First-principles data

| formula | system | theory | remark | result |
|---|---|---|---|---|
| isolated La⁰–Re⁰ atom pair | pair energy minus the sum of the isolated-atom energies, lowest state found | scalar-relativistic r²SCAN | not checked against measurements; r2SCAN's free La atom has a configuration that isn't the lowest in CCSD(T); lacks spin-orbit coupling, which matters here | interaction energy at a separation of 1.1 Å 191.6 eV; interaction energy at a separation of 1.2 Å 117.8 eV; interaction energy at a separation of 1.3 Å 71.67 eV; interaction energy at a separation of 1.4 Å 42.64 eV; interaction energy at a separation of 1.5 Å 24.28 eV; interaction energy at a separation of 1.6 Å 12.74 eV |
| an isolated pair of neutral Ta and Hg atoms | lowest electronic state found, relative to the separate atoms | scalar-relativistic r²SCAN | not checked against measurements; lacks spin-orbit coupling, which matters here | interaction energy at a separation of 1.2 Å 129.1 eV; interaction energy at a separation of 1.3 Å 84.01 eV; interaction energy at a separation of 1.4 Å 55.30 eV; interaction energy at a separation of 1.5 Å 36.67 eV; interaction energy at a separation of 1.6 Å 24.36 eV; interaction energy at a separation of 1.8 Å 10.58 eV |
| single gas-phase pair of neutral Lu atoms | pair energy minus the sum of the isolated-atom energies, lowest state found | scalar-relativistic Hartree-Fock | not checked against measurements | interaction energy at a separation of 1.5 Å 31.20 eV; interaction energy at a separation of 1.6 Å 21.71 eV; interaction energy at a separation of 1.8 Å 10.71 eV; interaction energy at a separation of 2 Å 5.306 eV; interaction energy at a separation of 2.2 Å 2.624 eV; interaction energy at a separation of 2.4 Å 1.013 eV |